compound & case & method & remark & ¹⁷O QCC (C_Q) [MHz] \\
\hline
amorphous In-Zn oxide (In:Zn = 1:3) & O atom (bonded to 1 In and 3 Zn; 3.63 Å from the defect) at interstitial H (charge +1; as a hydroxyl; nearest metals Zn at 2.2 Å, Zn at 2.5 Å, In at 2.7 Å, In at 2.8 Å and Zn at 2.8 Å) & LAK on r2SCAN geometries & such values missed their lab check; a learned potential made the glass & 3.41 \\